Calculated properties

- Cr1 Ir1 (P4/mmm, tetragonal), (1 1 0) surface plane, thickness t = 9.3 Å: TASK (remark: doubtful: the run may have ended in a false, metastable or unconverged electronic or spin state) spin polarization ratio near the Fermi energy 55.90 %, largest atomic spin magnetic moment 3.711 Bohr magnetons
- Ru2CoAl3 (I4/mmm), Fe substituting for Co, 25% Fe: HSE12s spin polarization ratio near the Fermi energy -11.83 %, net spin magnetic moment per cell 6.821 Bohr magnetons, largest atomic spin magnetic moment 3.374 Bohr magnetons
- Al1 Fe2 Ti1 (P4/mmm, tetragonal), substitutional cadmium impurity at the aluminum site (Cd_Al), 12.5% Cd doping: AM05 (remark: doubtful: the average over energy may be far from the value at the Fermi level itself, and can even change the other way) spin polarization ratio near the Fermi energy -41.86 %
- Mn1 Pt2 Sn4 (R-3m, rhombohedral), (10-11) surface plane, thickness t = 11.1 Å: HSE06 hybrid DFT (remark: doubtful) spin polarization ratio near the Fermi energy -3.39 %
- 4H(b)-tantalum(IV) selenide, substitutional vanadium impurity at the tantalum site (site 2 of 2), 25% V doping: SCAN+rVV10 (remark: doubtful) spin polarization ratio near the Fermi energy 9.06 %, net spin magnetic moment per cell 1.133 Bohr magnetons
- Eu1 Ga4 (I4/mmm, tetragonal), neutral gallium interstitial (Ga_i), 25 atoms per supercell: HSE06 hybrid DFT spin polarization ratio near the Fermi energy 11.61 %, net spin magnetic moment per cell 35.23 Bohr magnetons, largest atomic spin magnetic moment 6.965 Bohr magnetons
- Ca1 Cu2 O3 (Pmmn, orthorhombic), substitutional chromium impurity at the calcium site (Cr_Ca), site fraction 1/8: DFT (PBEsol) spin polarization ratio near the Fermi energy 2.15 %, largest atomic spin magnetic moment 2.103 Bohr magnetons
- Co3NiCu2 (P-6m2), (11-20) surface, 3.7 Å film: r2SCAN meta-GGA (remark: doubtful) spin polarization ratio near the Fermi energy -65.29 %
- Co5 Mn1 (P4/mmm, tetragonal), (1 1 0) surface plane, thickness t = 6.9 Å: HSE03 spin polarization ratio near the Fermi energy -14.77 %, largest atomic spin magnetic moment 4.165 Bohr magnetons
- Co4 Cr1 Fe1 (P-1, triclinic): r2SCAN meta-GGA (remark: doubtful) spin polarization ratio near the Fermi energy -54.58 %, largest atomic spin magnetic moment 2.975 Bohr magnetons
- Ce2 Mg1 Si2 (P4/mbm, tetragonal), substitutional lithium impurity at the magnesium site (Li_Mg), site fraction 1/6: DFT (PBEsol) (remark: doubtful: the average over energy may be far from the value at the Fermi level itself, and can even change the other way) spin polarization ratio near the Fermi energy 41.91 %
- Al1 Co2 Fe1 (Fm-3m, cubic), substitutional indium impurity at the cobalt site (In_Co), site fraction 1/16: r2SCAN meta-GGA spin polarization ratio near the Fermi energy 11.87 %, net spin magnetic moment per cell 41.2 Bohr magnetons, largest atomic spin magnetic moment 2.955 Bohr magnetons
- L10 VRh, substitutional ruthenium impurity at the vanadium site (Ru_V), site fraction 1/16: TM spin polarization ratio near the Fermi energy 1.69 %, net spin magnetic moment per cell 1.003 Bohr magnetons, largest atomic spin magnetic moment 0.601 Bohr magnetons
- Ag2 Ni1 O2 (R-3m, rhombohedral): r2SCAN meta-GGA (remark: doubtful) spin polarization ratio near the Fermi energy 81.14 %
- Ga4 Mn5 Zn1 (P4/mmm, tetragonal): DFT-LDA spin polarization ratio near the Fermi energy -30.71 %, largest atomic spin magnetic moment 2.574 Bohr magnetons
- Co1 Ir2 Sc3 (P-3m1, trigonal): WC (remark: doubtful: the average over energy may be far from the value at the Fermi level itself, and can even change the other way) spin polarization ratio near the Fermi energy 15.27 %
- Co2 Cu1 Ni1 (P3m1, trigonal), (11-20) surface plane, thickness t = 3.7 Å: HSE06 hybrid DFT (remark: doubtful) spin polarization ratio near the Fermi energy 5.02 %
- perovskite strontium ferrate(IV), substitutional aluminum impurity at the iron site (Al_Fe), site fraction 1/8: r2SCAN meta-GGA (remark: doubtful) spin polarization ratio near the Fermi energy 17.97 %
- EuTl3 (Pm-3m), (111) surface, 8.2 Å film: DFT-LDA spin polarization ratio near the Fermi energy 34.70 %, largest atomic spin magnetic moment 6.796 Bohr magnetons
- CrCo4Ga3 (P4/mmm), Sn substituting for Ga (14-fold site), 8.33% Sn: DFT (PBEsol) (remark: doubtful: the average over energy may be far from the value at the Fermi level itself, and can even change the other way) spin polarization ratio near the Fermi energy 40.42 %
- Co2 Sc1 (P63/mmc, hexagonal), (10-10) surface plane, thickness t = 4.1 Å: r2SCAN meta-GGA spin polarization ratio near the Fermi energy -15.35 %, largest atomic spin magnetic moment 1.839 Bohr magnetons
- Fe3 Ni8 (C2/m, monoclinic), (1 1 0) surface plane, thickness t = 9.5 Å: HSE12s (remark: doubtful: the run may have ended in a false, metastable or unconverged electronic or spin state) spin polarization ratio near the Fermi energy 12.98 %, largest atomic spin magnetic moment 3.602 Bohr magnetons
- wolfram (Im-3m, cubic), substitutional gadolinium impurity (Gd_W), site fraction 1/32: HSE06 hybrid DFT spin polarization ratio near the Fermi energy -0.91 %, net spin magnetic moment per cell 7.05 Bohr magnetons, largest atomic spin magnetic moment 7.091 Bohr magnetons
- Cr1 N5 Nb2 Ta2 (I4mm, tetragonal), (1 1 0) surface plane, thickness t = 6.5 Å: r2SCAN meta-GGA (remark: not the ground state) spin polarization ratio near the Fermi energy 2.31 %, largest atomic spin magnetic moment 3.015 Bohr magnetons